Simulation summary

Calculations on interstitial H near the SiO2/4H-SiC interfaces on both polar faces (model 3) (5.0 Å from interface 1 on the amorphous SiO2 side, Si face (0001) of 4H-SiC, q = +1: 1 O bonds, q = -1: 1 Si bonds) with HISS (remark: one site in one model; the same calculation in HSE06 missed its lab check) yield a +1/-1 CTL referenced to the 4H-SiC VBM of 2.41 eV.